Calculated properties

According to PBEsol, rhombohedral GaBPAs in #160 has an energy of formation of -0.11 eV/atom.

At the rev-vdW-DF2 level, trigonal Sn2SeTe3 in #156 shows an energy of formation of -0.08 eV/atom.

According to rVV10, orthorhombic hafnium molybdenum nitride (Hf3MoN4) in #44 (remark: doubtful: it includes the strain energy of another functional's geometry) has an energy of formation of -1.35 eV/atom.

At the PBE level, orthorhombic NbCu3S2Te2 in #35 shows an energy of formation of -0.27 eV/atom.

According to PBE, a sheet of SnO2 has an energy of formation of -1.46 eV/atom.

At the SCAN level, rhombohedral LiHTaNbO6 in #146 shows an energy of formation of -2.42 eV/atom.

At the MACE-MPA-0 (machine-learned potential) level, trigonal silver bismuth gallium oxide (Ag2BiGaO4) in #164 shows an energy of formation of -1.01 eV/atom.

At the PBE level, CuCo3 in R-3m shows an energy of formation of 0.07 eV/atom.

According to TPSS, cubic Au-Sn compound Au3Sn in #225 has an energy of formation of -0.06 eV/atom.

According to PET-OMAD-S (machine-learned potential), cubic lead silicide (PbSi) in #216 has an energy of formation of 0.45 eV/atom.

According to PBE, tetragonal Fe-Cu compound Fe5Cu3 in #139 has an energy of formation of 0.14 eV/atom.

According to PBE+D3(BJ), In3GaP4 in P3m1 (remark: doubtful: it includes the strain energy of another functional's geometry) has an energy of formation of -0.20 eV/atom.

According to SevenNet-0 (machine-learned potential), trigonal Co-Pd-Ni compound CoPdNi in #156 has an energy of formation of 0.10 eV/atom.

In experiments on CaWO4 (I41/a), the formation enthalpy is -1641 kJ/mol (tetragonal). According to PBE, tetragonal calcium wolframate in #88 (remark: doubtful: it includes the strain energy of another functional's geometry) has an energy of formation of -2.63 eV/atom.

At the PBEsol level, trigonal yttrium indium nitride (YInN2) in #156 shows an energy of formation of -0.88 eV/atom.

At the r2SCAN level, hexagonal Cu-Sn-Bi compound Cu2SnBi in #187 shows an energy of formation of 0.08 eV/atom.

At the PBE+D3(BJ) level, Sn5CdO6 in Cm (remark: doubtful: it includes the strain energy of another functional's geometry) shows an energy of formation of -1.23 eV/atom.

At the PET-OMAD-S (machine-learned potential) level, ZnPbSTe in R3m shows an energy of formation of -0.34 eV/atom.

According to PBE+U, orthorhombic sodium lithium manganese oxide (NaLiMn2O3) in #19 has an energy of formation of -1.89 eV/atom.

According to r2SCAN, tetragonal barium tin titanium oxide (Ba3SnTi2O9) in #123 has an energy of formation of -3.13 eV/atom.

At the PBE level, tetragonal La-Al-Sn compound La6AlSn in #123 shows an energy of formation of -0.33 eV/atom.

According to PBEsol, CaPb2Zr3O9 in Amm2 has an energy of formation of -2.81 eV/atom.

When W2C (hexagonal) is measured, the formation enthalpy is -26.4 kJ/mol (298 K). According to LAK, W2C in Pbcn (remark: doubtful: it includes the strain energy of another functional's geometry) has an energy of formation of 0.07 eV/atom.

According to PBE, tetragonal Fe-Pt-Ni compound Fe2PtNi5 in #123 (remark: doubtful: it includes the strain energy of another functional's geometry) has an energy of formation of -0.12 eV/atom.

At the PBEsol level, monoclinic magnesium zinc oxide (Mg5Zn2O7) in #12 shows an energy of formation of -2.37 eV/atom.

At the PET-MAD-S 1.6 (machine-learned potential) level, rhombohedral NbSbF in #160 (remark: doubtful: it includes the strain energy of another functional's geometry) shows an energy of formation of -1.17 eV/atom.

According to PBEsol, orthorhombic manganese cobalt boride (MnCoB2) in #31 (remark: doubtful: it includes the strain energy of another functional's geometry) has an energy of formation of -0.51 eV/atom.

At the LDA level, orthorhombic AlIn2GaAs2Bi2 in #25 shows an energy of formation of -0.09 eV/atom.

According to MACE-MPA-0 (machine-learned potential), trigonal scandium aluminum nitride (ScAlN2) in #156 has an energy of formation of -1.50 eV/atom.

According to PBEsol, rhombohedral SnPb4SeTe4 in #160 has an energy of formation of -0.38 eV/atom.

At the PBE level, rhombohedral CaBaF2Cl2 in #166 shows an energy of formation of -2.93 eV/atom.

According to LDA, Cd2SSe in Cm (remark: doubtful: it includes the strain energy of another functional's geometry) has an energy of formation of -0.58 eV/atom.